Simulation summary

N solute in the Σ19 (331)/[1-10] symmetrical tilt grain boundary of fcc Cu, one impurity atom per 1.11 nm² by RPBE (remark: the same calculation in r2SCAN missed its lab check) → solute trapping energy at the most stable trap site relative to an interstitial site in bulk Cu, negative if trapped -0.48 eV